First-principles data

When Li2TlNbS4 (I-42m) is calculated with r2SCAN meta-GGA, the conduction-band effective mass parallel to the ab plane is 2.0 m_e and the electron m* (∥ c) is 1.3 m_e.